First-principles data

* bare Cu(111) slab, reaction SiH3(NSi2H6) → SiH2(NSi2H6)* + H*, 0.88 nm² supercell: r2SCAN+rVV10 (remark: this method missed its lab check on barriers) reaction barrier from the adsorbed state 0.04 eV, transition-state energy relative to the separated reactants -1.29 eV